Calculated properties

Formula; Case; Functional; Remark; log base 10 of the number of barrier crossings per second per open site from the gas at 25 °C and 1 Torr; log base 10 of the number of barrier crossings per second per open site from the gas at 250 °C and 1 Torr; log base 10 of the number of barrier crossings per second per open site from the gas at 600 °C and 1 Torr; log10 of the elementary-step rate constant in s⁻¹ from the adsorbed state at T = 25 °C; log10 of the elementary-step rate constant in s⁻¹ from the adsorbed state at T = 250 °C
amorphous SiO2 with 2.1 OSiMe3 and 2.1 OH per nm²; etch step (*O)3Si(OSi(CH3)3) + H2O(g) → (*O)3Si(OH) + Si(CH3)3(OH)(g) (H2O replacing OSi(CH3)3), at the Si that starts bonded to O at 1.59, O at 1.61, O at 1.65 and O at 1.65 Å, whose 1.59 Å bond breaks, 1.45 nm² cell; transition-state theory on HSE06-D3(BJ)//r²SCAN+rVV10 with a CCSD(T) cluster correction; "r2SCAN+rVV10 missed its lab check on barriers; one patch of a glass that a learned potential made; one site of one small amorphous model"; -16.0; -8.4; -4.1; -10.2; -0.9